Calculated properties

When monoclinic ordered LuTa<sub>0.5</sub>Nb<sub>0.5</sub>O<sub>4</sub> (space group No. 5) is calculated with B3LYP, the calculated bandgap is 5.47 eV.